Relaxed structures from a DFT study of these cases:
- HfCl4 adsorbed on a full inhibitor layer of butylphosphonic acid (bound by BuPO3H2 → PC4H10O3* + ½ H2; 5.4 per nm²) on bare Co(0001)
- the reaction [C4H10O3P]* + HfCl4 → Cl* + [C4H10O3P]HfCl3* at a full inhibitor layer of butylphosphonic acid (bound by BuPO3H2 → PC4H10O3* + ½ H2; 5.4 per nm²) on bare Co(0001)
- HfCl4 adsorbed on a full inhibitor layer of butylphosphonic acid (bound by BuPO3H2 → PC4H10O3* + ½ H2; 5.4 per nm²), less one molecule per cell, on bare Co(0001)
- the reaction HfCl4 → HfCl3* + Cl* at a full inhibitor layer of butylphosphonic acid (bound by BuPO3H2 → PC4H10O3* + ½ H2; 5.4 per nm²), less one molecule per cell, on bare Co(0001)
- the reaction [C4H10O3P]* + HfCl4 → Cl* + [C4H10O3P]HfCl3* at a full inhibitor layer of butylphosphonic acid (bound by BuPO3H2 → PC4H10O3* + ½ H2; 5.4 per nm²), less one molecule per cell, on bare Co(0001)

They can include metastable forms and reference structures, such as a clean host or a free molecule. Learned potentials proposed many of the starting structures, and made any amorphous part.

A slab (C32Co112H80O24P8, net moment 202.1 μB), relaxed in r2SCAN+rVV10 with the first 56 atoms held:
256
Lattice="13.0347 0 0 -6.5174 11.2884 0 0 0 27.5" pbc="T T F"
Co 3.724 0.537 6
Co 10.242 0.537 6
Co -0.466 1.344 6
Co 6.052 1.344 6
Co 1.862 2.15 6
Co 8.38 2.15 6
Co 4.19 2.957 6
Co 10.707 2.957 6
Co 0 3.763 6
Co 6.517 3.763 6
Co 2.328 4.569 6
Co 8.845 4.569 6
Co -1.862 5.375 6
Co 4.655 5.375 6
Co 0.465 6.182 6
Co 6.983 6.182 6
Co -3.724 6.988 6
Co 2.793 6.988 6
Co -1.397 7.794 6
Co 5.121 7.794 6
Co 0.931 8.601 6
Co 7.448 8.601 6
Co -3.259 9.407 6
Co 3.259 9.407 6
Co -0.931 10.213 6
Co 5.586 10.213 6
Co -5.121 11.02 6
Co 1.397 11.02 6
Co 5.121 0.269 8.001
Co 11.638 0.269 8.001
Co 0.931 1.075 8.001
Co 7.448 1.075 8.001
Co 3.259 1.881 8.001
Co 9.776 1.881 8.001
Co -0.931 2.688 8.001
Co 5.586 2.688 8.001
Co 1.397 3.494 8.001
Co 7.914 3.494 8.001
Co 3.724 4.3 8.001
Co 10.242 4.3 8.001
Co -0.465 5.107 8.001
Co 6.052 5.107 8.001
Co 1.862 5.913 8.001
Co 8.38 5.913 8.001
Co -2.328 6.719 8.001
Co 4.19 6.719 8.001
Co 0 7.526 8.001
Co 6.517 7.526 8.001
Co -4.19 8.332 8.001
Co 2.328 8.332 8.001
Co -1.862 9.138 8.001
Co 4.655 9.138 8.001
Co 0.466 9.945 8.001
Co 6.983 9.945 8.001
Co -3.724 10.751 8.001
Co 2.793 10.751 8.001
Co 10.25 0.535 10.028
Co -0.461 1.369 10.023
Co 6.06 1.354 10.021
Co 1.878 2.188 10.035
Co 8.389 2.182 10.023
Co 6.992 6.18 10.028
Co -3.72 7.013 10.023
Co 2.801 6.998 10.021
Co -1.381 7.833 10.035
Co 5.13 7.826 10.023
Co 3.709 0.538 10.085
Co 4.196 2.983 10.077
Co 10.741 2.982 10.068
Co 0.025 3.783 10.13
Co 6.541 3.775 10.068
Co 2.345 4.574 10.081
Co 8.871 4.561 10.079
Co -1.839 5.369 10.073
Co 4.675 5.359 10.06
Co 0.45 6.183 10.085
Co 0.937 8.627 10.077
Co 7.482 8.626 10.068
Co -3.234 9.427 10.13
Co 3.283 9.419 10.069
Co -0.914 10.218 10.082
Co 5.613 10.206 10.079
Co -5.098 11.014 10.073
Co 1.416 11.003 10.06
Co 11.668 0.268 11.912
Co 0.963 1.108 11.878
Co 7.476 1.085 11.886
Co 9.773 1.88 11.89
Co 8.41 5.913 11.912
Co 4.218 6.729 11.886
Co -2.296 6.752 11.878
Co 6.514 7.524 11.89
Co 5.146 0.315 11.954
Co 3.297 1.924 12.011
Co -0.958 2.655 12.038
Co 5.592 2.693 11.96
Co 6.105 5.142 12.01
Co 1.887 5.959 11.954
Co 0.039 7.568 12.011
Co -4.217 8.299 12.038
Co 2.333 8.337 11.96
Co 2.847 10.787 12.01
Co 1.4 3.494 12.082
Co 7.901 3.457 12.056
Co 10.243 4.328 12.067
Co 3.728 4.369 12.077
Co -0.474 5.114 12.125
Co -1.859 9.138 12.082
Co 4.642 9.101 12.056
Co 0.469 10.014 12.077
Co 6.985 9.973 12.067
Co -3.733 10.758 12.125
O 4.609 1.546 13.582
O 1.351 7.19 13.582
O 9.354 0.056 13.927
O 6.095 5.7 13.927
O -0.998 2.141 14.025
O 1.397 2.956 14.006
O -4.256 7.785 14.025
O -1.862 8.6 14.006
O 7.934 3.115 14.12
O 3.834 4.549 14.098
O 9.994 4.567 14.059
O -0.343 5.445 14.13
O 4.675 8.76 14.121
O 0.575 10.193 14.098
O 6.735 10.211 14.059
O -3.602 11.089 14.13
P 4.014 0.659 14.727
P 0.755 6.303 14.727
H 0.716 0.186 14.809
H 10.782 2.236 14.848
P 0.289 2.343 14.85
H 6.637 3.361 14.822
P 5.134 4.933 14.824
H 2.578 5.007 14.776
H -2.543 5.83 14.809
H 7.523 7.88 14.848
P -2.969 7.987 14.849
H 3.378 9.005 14.822
P 1.875 10.577 14.824
H -0.68 10.651 14.776
P 9.134 3.639 14.919
P 5.875 9.283 14.919
O 0.751 0.972 15.437
O 5.829 3.641 15.373
O 1.901 5.474 15.376
O -2.508 6.617 15.437
O 2.57 9.285 15.373
O -1.357 11.118 15.376
O 10 2.463 15.464
O 6.742 8.107 15.464
H 2.817 2.407 15.8
H -0.441 8.052 15.8
H 7.331 1.042 15.976
H 4.072 6.686 15.976
C 3.564 1.685 16.125
H -0.766 4.048 16.064
H 7.88 5.263 16.081
C 0.306 7.329 16.125
H -4.025 9.693 16.064
H 4.621 10.907 16.081
C 8.001 0.237 16.292
H 4.48 2.247 16.318
C 4.742 5.881 16.291
H 1.221 7.892 16.318
C -0.073 3.256 16.354
C 8.614 4.513 16.396
C -3.331 8.9 16.354
C 5.355 10.158 16.396
H 8.935 0.715 16.599
H 5.676 6.359 16.599
H 0.849 3.756 16.661
H 9.494 5.073 16.723
H -2.409 9.4 16.661
H 6.235 10.717 16.723
H 11.552 1.81 17.149
H 3.277 4.506 17.101
H 8.293 7.454 17.149
H 0.018 10.15 17.101
H 2.229 0.368 17.201
H -1.029 6.012 17.201
H 7.208 3.106 17.257
H 3.95 8.75 17.257
C 3.145 0.933 17.387
C 4.133 5.089 17.447
C -0.114 6.577 17.387
C 0.875 10.733 17.447
C -0.643 2.415 17.499
C -3.902 8.059 17.499
C 8.091 3.673 17.558
C 4.833 9.318 17.558
H 3.921 0.209 17.658
H 0.662 5.853 17.658
H 4.871 4.371 17.823
H 1.612 10.016 17.823
H 0.118 1.714 17.855
H 8.856 2.946 17.853
H -3.141 7.358 17.855
H 5.597 8.59 17.853
H 6.225 1.09 18.163
H 2.966 6.735 18.162
H 2.196 2.651 18.259
H -1.868 3.997 18.274
H -1.062 8.295 18.259
H -5.127 9.641 18.274
H 7.015 5.317 18.42
H 3.756 10.961 18.42
C 6.946 0.371 18.57
C 2.921 1.884 18.556
C -1.113 3.296 18.65
C 3.688 6.016 18.57
C -0.338 7.528 18.556
C -4.371 8.94 18.65
C 7.742 4.563 18.746
C 4.483 10.207 18.746
H 3.852 2.421 18.77
H 0.593 8.065 18.77
H 7.804 0.964 18.908
H 4.546 6.608 18.908
H -0.278 3.915 18.997
H -3.536 9.559 18.997
H 8.635 5.122 19.051
H 5.376 10.767 19.051
H 10.49 1.906 19.5
H 2.179 4.729 19.453
H 7.231 7.551 19.5
H -1.079 10.374 19.453
H 1.499 0.643 19.627
H -1.76 6.287 19.627
H 6.279 3.243 19.654
H 3.021 8.888 19.654
C 2.432 1.182 19.815
C 11.349 2.505 19.816
C 3.07 5.288 19.755
C -0.827 6.826 19.815
C 8.09 8.149 19.816
C -0.189 10.932 19.755
C 7.183 3.793 19.933
C 3.925 9.437 19.933
H 3.165 0.453 20.169
H -0.943 1.819 20.23
H 3.772 4.573 20.191
H -0.094 6.097 20.169
H -4.202 7.463 20.23
H 0.514 10.217 20.191
H 7.907 3.064 20.306
H 4.649 8.708 20.306
H 6.032 0.344 20.539
H 2.774 5.988 20.539
H 2.251 1.894 20.623
H 11.018 3.165 20.621
H -1.008 7.538 20.623
H 7.759 8.809 20.621
H 6.927 4.462 20.757
H 3.669 10.106 20.757

A slab (C32Cl4Co112H80HfO24P8, net moment 202.3 μB), relaxed in r2SCAN+rVV10 with the first 56 atoms held:
261
Lattice="13.0347 0 0 -6.5174 11.2884 0 0 0 32.5" pbc="T T F"
Co 3.724 0.537 6
Co 10.242 0.537 6
Co -0.466 1.344 6
Co 6.052 1.344 6
Co 1.862 2.15 6
Co 8.38 2.15 6
Co 4.19 2.957 6
Co 10.707 2.957 6
Co 0 3.763 6
Co 6.517 3.763 6
Co 2.328 4.569 6
Co 8.845 4.569 6
Co -1.862 5.375 6
Co 4.655 5.375 6
Co 0.465 6.182 6
Co 6.983 6.182 6
Co -3.724 6.988 6
Co 2.793 6.988 6
Co -1.397 7.794 6
Co 5.121 7.794 6
Co 0.931 8.601 6
Co 7.448 8.601 6
Co -3.259 9.407 6
Co 3.259 9.407 6
Co -0.931 10.213 6
Co 5.586 10.213 6
Co -5.121 11.02 6
Co 1.397 11.02 6
Co 5.121 0.269 8.001
Co 11.638 0.269 8.001
Co 0.931 1.075 8.001
Co 7.448 1.075 8.001
Co 3.259 1.881 8.001
Co 9.776 1.881 8.001
Co -0.931 2.688 8.001
Co 5.586 2.688 8.001
Co 1.397 3.494 8.001
Co 7.914 3.494 8.001
Co 3.724 4.3 8.001
Co 10.242 4.3 8.001
Co -0.465 5.107 8.001
Co 6.052 5.107 8.001
Co 1.862 5.913 8.001
Co 8.38 5.913 8.001
Co -2.328 6.719 8.001
Co 4.19 6.719 8.001
Co 0 7.526 8.001
Co 6.517 7.526 8.001
Co -4.19 8.332 8.001
Co 2.328 8.332 8.001
Co -1.862 9.138 8.001
Co 4.655 9.138 8.001
Co 0.466 9.945 8.001
Co 6.983 9.945 8.001
Co -3.724 10.751 8.001
Co 2.793 10.751 8.001
Co 10.251 0.539 10.031
Co 6.081 1.339 10.027
Co -0.457 1.366 10.038
Co 1.87 2.167 10.036
Co 4.2 2.973 10.045
Co 10.722 2.964 10.043
Co 2.341 4.58 10.027
Co -1.845 5.38 10.045
Co 6.998 6.183 10.018
Co -3.731 7.017 10.041
Co 2.811 7.023 10.047
Co -1.386 7.833 10.048
Co 3.714 0.53 10.078
Co 8.4 2.173 10.08
Co 0.01 3.785 10.07
Co 6.553 3.77 10.062
Co 8.855 4.574 10.054
Co 4.658 5.375 10.06
Co 0.471 6.196 10.052
Co 5.12 7.815 10.066
Co 0.953 8.626 10.102
Co 7.481 8.632 10.072
Co -3.235 9.428 10.143
Co 3.287 9.41 10.09
Co -0.91 10.21 10.097
Co 5.609 10.195 10.08
Co -5.106 11.026 10.11
Co 1.4 11.023 10.081
Co 5.152 0.315 11.942
Co 11.725 0.259 11.939
Co 9.816 1.873 11.949
Co 5.595 2.708 11.926
Co 1.918 5.937 11.909
Co -2.35 6.735 11.884
Co 6.562 7.51 11.888
Co 0.933 1.134 11.964
Co 7.476 1.092 11.98
Co 3.29 1.909 11.992
Co -0.94 2.756 11.992
Co 1.39 3.517 11.973
Co 3.688 4.3 11.991
Co 10.236 4.301 11.964
Co 6.069 5.118 11.965
Co -0.491 5.167 12.046
Co 8.391 5.889 11.952
Co 4.269 6.708 12.014
Co -0.044 7.54 11.972
Co 2.805 10.708 11.984
Co -4.172 8.297 12.07
Co 2.31 8.281 12.072
Co 4.653 9.093 12.088
Co -1.829 9.175 12.101
Co 6.999 9.935 12.073
Co 0.527 9.96 12.116
Co -3.739 10.774 12.129
Co 7.898 3.456 12.163
O 4.56 1.656 13.534
O 5.353 6.057 13.648
Cl 10.369 0.5 13.725
O 8.948 4.514 13.719
O -0.277 6.405 13.713
O 1.503 2.377 13.819
O 2.163 6.973 13.852
O -0.893 2.897 14.123
O 3.622 4.303 14.09
O -4.003 7.801 14.115
O -1.811 9.026 14.127
O 6.911 9.934 14.099
O 4.668 8.783 14.24
O -3.625 11.209 14.157
Cl 7.333 1.85 14.375
O 0.969 9.907 14.425
H -1.271 3.779 14.532
H 2.275 4.553 14.519
H -6.198 11.233 14.548
P 0.986 6.32 14.591
P 4.013 0.779 14.697
H 6.181 3.462 14.71
P 4.743 5.131 14.706
P 0.359 2.236 14.821
H 7.674 7.714 14.759
H -1.206 10.361 14.779
O 1.351 4.833 14.881
P -2.869 8.354 14.991
P 5.989 9.051 14.954
O 0.079 0.772 15.138
P 9.591 4.47 15.116
O -1.99 4.902 15.064
H 3.471 8.845 15.147
O 5.846 4.182 15.293
O 6.788 7.743 15.267
O -1.315 11.226 15.273
H -1.939 6.375 15.356
O 9.667 3.024 15.694
P 1.664 9.961 15.738
O -2.191 7.227 15.83
H 2.821 2.46 15.864
H 3.55 6.783 15.883
O 2.787 8.895 15.912
H 8.541 6.395 16.047
H -0.03 7.811 16.023
H -4.21 10.045 15.985
O 8.948 0.005 16.059
C 3.669 1.828 16.107
H 7.552 4.97 16.075
H 4.537 2.489 16.153
C 4.291 6.039 16.166
C 0.636 6.979 16.22
C 8.559 5.34 16.287
H 5.205 6.58 16.423
C -3.467 9.347 16.369
H 4.985 10.621 16.417
C 0.382 2.916 16.497
H -0.346 3.725 16.475
Hf 8.523 1.783 16.641
H 1.579 7.379 16.584
C 5.723 9.828 16.559
H 1.334 3.396 16.704
H -2.598 9.941 16.655
H 6.669 10.331 16.787
H -0.808 5.514 16.966
H 2.934 4.64 17.113
H -0.182 9.2 17.175
C 0.618 9.934 17.215
H 0.108 10.903 17.177
C 0.053 6.079 17.32
H 2.669 0.426 17.409
C 3.521 1.104 17.445
H 12.139 1.408 17.395
C 3.848 5.192 17.356
H 8.065 8.208 17.418
H 4.407 0.482 17.602
C 0.024 1.948 17.623
H 4.619 4.448 17.563
H 0.812 5.354 17.621
H 4.34 8.522 17.571
C -3.961 8.584 17.598
H 0.803 1.19 17.735
C 5.328 8.947 17.741
Cl 6.553 2.34 17.811
C 8.895 5.121 17.76
H -3.327 7.715 17.772
H 6.027 8.11 17.843
H 9.149 4.075 17.963
H -3.239 5.683 18.025
H -1.165 7.585 18.243
H 6.822 5.034 18.298
H 2.873 6.813 18.379
C -0.367 6.896 18.54
C 1.414 9.815 18.515
H 2.276 10.486 18.498
C 3.376 2.042 18.636
H 2.404 2.537 18.601
H 4.119 2.832 18.557
C 3.629 6.049 18.597
H 7.569 6.584 18.62
H 1.832 8.808 18.606
Cl 9.726 1.636 18.702
C 7.735 5.506 18.675
H -4.623 10.291 18.74
H 4.553 6.593 18.804
C -0.153 2.726 18.923
H -1.075 3.31 18.854
H 0.472 7.513 18.864
C -3.935 9.447 18.853
H 4.638 10.611 18.9
H 0.655 3.459 19.018
C 5.31 9.758 19.032
H -2.936 9.887 18.954
H 6.303 10.184 19.207
H -1.67 5.416 19.475
H 2.311 4.699 19.68
C -0.829 6.065 19.729
H -0.364 9.553 19.707
C 0.555 10.151 19.729
H 0.245 11.198 19.65
C 3.229 5.269 19.84
H 4.558 0.907 20.048
C 3.561 1.35 19.98
H 2.834 0.553 20.137
H 12.023 1.149 20.139
H 4.009 4.562 20.129
C 7.969 5.08 20.116
H -0.026 5.427 20.104
H 7.749 8.272 20.086
H 3.856 8.58 20.128
C -4.274 8.68 20.122
C -0.183 1.856 20.17
H 8.051 3.993 20.186
C 4.875 8.952 20.248
H 0.743 1.285 20.268
H -3.585 7.844 20.264
H 5.524 8.086 20.41
H 8.893 5.509 20.511
H -1.145 6.713 20.55
H 3.06 5.943 20.683
H 3.454 2.061 20.803
H 7.151 5.401 20.765
H -4.208 9.323 21.003
C 1.29 9.927 21.042
H -0.297 2.464 21.07
H 2.208 10.519 21.076
H 1.568 8.876 21.162
H 4.902 9.56 21.155
H 0.675 10.21 21.898

A slab (C32Cl4Co112H80HfO24P8, net moment 203 μB), relaxed in r2SCAN+rVV10 with the first 56 atoms held:
261
Lattice="13.0347 0 0 -6.5174 11.2884 0 0 0 32.5" pbc="T T F"
Co 3.724 0.537 6
Co 10.242 0.537 6
Co -0.466 1.344 6
Co 6.052 1.344 6
Co 1.862 2.15 6
Co 8.38 2.15 6
Co 4.19 2.957 6
Co 10.707 2.957 6
Co 0 3.763 6
Co 6.517 3.763 6
Co 2.328 4.569 6
Co 8.845 4.569 6
Co -1.862 5.375 6
Co 4.655 5.375 6
Co 0.465 6.182 6
Co 6.983 6.182 6
Co -3.724 6.988 6
Co 2.793 6.988 6
Co -1.397 7.794 6
Co 5.121 7.794 6
Co 0.931 8.601 6
Co 7.448 8.601 6
Co -3.259 9.407 6
Co 3.259 9.407 6
Co -0.931 10.213 6
Co 5.586 10.213 6
Co -5.121 11.02 6
Co 1.397 11.02 6
Co 5.121 0.269 8.001
Co 11.638 0.269 8.001
Co 0.931 1.075 8.001
Co 7.448 1.075 8.001
Co 3.259 1.881 8.001
Co 9.776 1.881 8.001
Co -0.931 2.688 8.001
Co 5.586 2.688 8.001
Co 1.397 3.494 8.001
Co 7.914 3.494 8.001
Co 3.724 4.3 8.001
Co 10.242 4.3 8.001
Co -0.465 5.107 8.001
Co 6.052 5.107 8.001
Co 1.862 5.913 8.001
Co 8.38 5.913 8.001
Co -2.328 6.719 8.001
Co 4.19 6.719 8.001
Co 0 7.526 8.001
Co 6.517 7.526 8.001
Co -4.19 8.332 8.001
Co 2.328 8.332 8.001
Co -1.862 9.138 8.001
Co 4.655 9.138 8.001
Co 0.466 9.945 8.001
Co 6.983 9.945 8.001
Co -3.724 10.751 8.001
Co 2.793 10.751 8.001
Co 10.244 0.536 10.04
Co -0.434 1.346 10.048
Co 6.076 1.358 10.022
Co 8.396 2.18 10.042
Co 10.706 2.972 10.04
Co 0 3.796 10.027
Co 6.532 3.776 10.044
Co 6.993 6.188 10.015
Co 2.786 6.974 10.023
Co 5.082 7.797 10.044
Co 0.944 8.608 9.995
Co 7.487 8.63 10.028
Co -3.226 9.434 10.046
Co -0.917 10.228 10.042
Co 1.444 11.021 10.046
Co 3.737 0.581 10.05
Co 1.877 2.124 10.106
Co 4.182 2.963 10.074
Co 2.338 4.579 10.067
Co 8.879 4.584 10.103
Co -1.836 5.379 10.127
Co 4.645 5.363 10.072
Co 0.48 6.174 10.086
Co -3.716 6.997 10.072
Co -1.401 7.806 10.069
Co 3.309 9.438 10.095
Co 5.615 10.14 10.109
Co -5.155 11.024 10.1
Co 6.508 7.621 11.843
Co 11.636 0.179 11.876
Co 5.15 0.28 11.944
Co 7.499 1.072 11.925
Co -0.933 2.724 11.908
Co 1.372 3.517 11.922
Co 0.019 7.559 11.918
Co 2.364 8.335 11.882
Co 0.496 9.918 11.906
Co -3.717 10.794 11.907
Co 9.813 1.828 11.978
Co 5.6 2.709 11.954
Co 7.931 3.472 11.984
Co 3.688 4.216 12.045
Co 6.028 5.14 11.962
Co 8.28 5.922 11.981
Co 4.226 6.727 12.001
Co -4.171 8.381 11.984
Co -1.819 9.22 12.026
Co 10.26 4.389 12.116
Co -0.415 5.167 12.106
Co 1.924 5.966 12.05
Co -2.33 6.803 12.056
Co 2.763 10.726 12.137
Co 0.877 1.115 12.198
Co 3.22 1.84 12.153
Co 7.053 9.974 12.24
Co 4.635 9.134 12.387
O 10.911 2.391 13.593
O 5.232 6.075 13.653
O -3.406 7.649 13.693
Cl 6.17 1.367 13.779
O 0.218 1.519 14.029
O -2.812 4.885 14.023
O 7.874 5.802 13.979
O 3.162 1.408 14.116
O 3.796 4.12 14.104
O 2.001 6.351 14.104
O 8.191 3.416 14.244
O -0.316 5.336 14.185
O 7.233 9.804 14.178
O 2.393 10.843 14.224
O 4.872 8.863 14.311
O -1.829 9.428 14.296
H 1.663 7.936 14.454
H 10.28 0.065 14.628
P 11.856 1.681 14.595
P 8.848 4.844 14.634
O 1.075 8.721 14.639
H 6.467 3.714 14.69
H 2.541 3.956 14.732
P 4.785 5.088 14.748
H -1.184 6.344 14.718
H 7.169 6.941 14.684
H 8.446 2.644 14.807
O 11.238 0.283 14.895
P 1.024 5.482 14.912
P -2.564 8.17 14.854
P 6.231 8.995 15.006
H -1.922 10.287 14.951
O 1.598 4.053 15.149
O 6.005 4.296 15.321
O -1.581 7.091 15.323
P 1.635 10.044 15.286
O 6.81 7.584 15.369
P 3.494 1.22 15.565
O 0.388 10.7 15.861
O -2.183 11.207 15.866
H 1.366 0.436 15.973
H -1.903 3.367 16.033
H 3.563 6.7 15.979
C -1.138 2.597 16.137
O 4.487 2.208 16.242
H -0.189 3.127 16.157
C 4.307 5.946 16.235
H 3.461 8.933 16.207
H -4.406 7.952 16.265
C -3.479 8.52 16.348
H -3.752 9.575 16.348
H 1.514 2.124 16.38
C 9.077 4.963 16.405
H 0.35 7.211 16.378
C 1.991 1.153 16.515
H -3.131 5.675 16.485
C 0.844 6.253 16.528
H 5.226 6.491 16.463
C 2.744 9.645 16.622
Cl 8.327 1.769 16.672
H 9.509 3.99 16.655
C 6.185 9.686 16.674
H 5.561 10.573 16.652
H 1.867 6.474 16.835
H 7.211 10.03 16.826
H 3.311 10.561 16.813
Hf 5.977 0.937 16.945
H 10.791 1.154 17.3
H 7.12 4.644 17.291
H 2.931 4.66 17.327
C 11.681 1.777 17.412
C 3.939 5.068 17.436
H -0.877 5.257 17.385
C 8.002 5.263 17.447
H 7.687 6.306 17.367
H 4.605 4.208 17.473
H -0.51 1.101 17.564
C 0.164 5.472 17.647
H -2.533 7.073 17.647
C -2.738 8.145 17.637
H -1.769 8.644 17.673
H 0.665 4.507 17.773
H 4.774 8.459 17.777
H 0.988 9.05 17.778
H 6.424 7.894 17.865
C 5.809 8.797 17.858
C 2.067 9.153 17.912
C 2.167 0.807 17.992
H 3.001 0.112 18.121
H 2.435 8.153 18.141
H 1.277 0.272 18.337
H 10.809 3.462 18.409
H 3.281 2.547 18.591
C -1.519 2.661 18.64
C 4.073 5.845 18.741
H 3.491 6.77 18.686
Cl -0.976 10.714 18.727
Cl 6.085 2.536 18.784
H 1.543 2.698 18.786
C 8.573 4.971 18.835
H 5.115 6.162 18.847
H -0.318 7.197 18.836
H -4.542 8.042 18.784
C 2.386 2.006 18.903
H -0.571 3.15 18.862
H 8.721 3.889 18.916
H 9.565 5.433 18.921
C -3.556 8.511 18.868
H -3.729 9.589 18.874
C 0.223 6.254 18.959
H 1.871 11.03 18.953
C 2.329 10.049 19.116
H 5.453 10.502 19.108
H 1.264 6.53 19.155
C 5.987 9.549 19.175
H 3.405 10.228 19.199
H 7.042 9.805 19.302
H 10.063 1.438 19.686
C 11.031 1.911 19.871
H 2.61 4.744 19.902
H 6.718 4.958 19.945
H 7.548 6.521 19.945
C 3.653 5.062 19.974
H -1.354 5.188 20.015
C 7.695 5.44 19.981
H 4.263 4.167 20.097
H 11.738 1.133 20.169
C -0.319 5.503 20.166
H -2.76 7.024 20.237
C -2.904 8.103 20.18
H 4.457 8.486 20.288
H -1.929 8.579 20.296
C 2.519 1.581 20.358
H 0.269 4.605 20.375
C 5.504 8.774 20.392
H 0.723 9.299 20.359
C 1.803 9.442 20.408
H 3.39 0.934 20.487
H 6.08 7.859 20.538
H 2.259 8.466 20.599
H 1.634 1.027 20.687
H 10.914 2.589 20.719
H 8.148 5.202 20.945
H 3.754 5.671 20.876
H 2.642 2.44 21.019
H -3.522 8.399 21.031
H -0.289 6.133 21.057
H 5.596 9.373 21.301
H 2.016 10.084 21.264
